Calculated properties

[HSE06-D3(BJ)//r2SCAN+rVV10] amorphous SiO2 with 4.1 OH per nm², reaction (O)2BCl* + H2O → (O)2B(OH)* + HCl (co-reactant's ligand exchange; following O-H* + BCl3 → O-BCl2* + HCl and then O-H* + O-BCl2* → (O)2BCl* + HCl; the grafted B is bonded to two O of the surface), 1.45 nm² cell (remark: not checked against measurements; one patch of a glass that a learned potential made): adsorption energy before reaction (negative if bound) = -0.40 eV, reaction energy (from the separated reactants to the separated products) = -0.35 eV, reaction energy (from the separated reactants to the separated products, at the best site found) = -0.70 eV, reaction energy (from the separated reactants to the adsorbed products, before desorption) = -0.67 eV, desorption energy of the gaseous product = 0.32 eV
[HSE06-D3(BJ)//r2SCAN+rVV10 with a CCSD(T) cluster correction] H-Si(100) surface (2×1, 1 H on each dimer atom), etch step (*Si)2(*SiH)Si• + CHF3(g) → (*Si)2(*SiH)SiF + CHF2(g) (the dangling bond taking F from CHF3), 1.18 nm² surface cell (remark: not checked against measurements): adsorption energy before reaction (negative if bound) = -0.15 eV, reaction energy (from the separated reactants to the separated products) = -0.31 eV, reaction energy (from the separated reactants to the adsorbed products, before desorption) = -0.47 eV, desorption energy of the gaseous product = 0.16 eV